Calculated properties

A (110) surface slab of Fe2Ge (about 11 Å thick, with cobalt in place of the outermost iron) was studied in DFT-r2SCAN, where its net magnetization equals 1.45 μB/atom.
Within DFT-PBEsol, a (111) slab of Rh3Ni (No. 221) (10.7 Å thick) is found to have a net magnetization of 0.52 μB/atom.
Within DFT-HSE06, NaRuPb2O6 (No. 14) is found to have a net magnetization of 0.13 μB/atom.
Within BLYP, the (10-11) surface of CdCo2F6 (P-31m) (13.2 Å film) is found to have a net magnetization of 0.67 μB/atom.
A (10-10) surface slab of Mn2Ge (slab thickness of about 14 Å) was studied in DFT-PBEsol, where its net magnetization equals 1.51 μB/atom.
The (001) surface of CrAg8 (I4/mmm) (4.1 Å film) was studied in DFT-r2SCAN, where its net magnetization equals 0.54 μB/atom.
The (110) surface of RbKMnF6 (F-43m) (8.8 Å film) was studied in DFT-r2SCAN, where its net magnetization equals 0.33 μB/atom.
CoTeBr (Pmmn) was studied in PBEsol+SOC, where its net magnetization equals 0.00 μB/atom.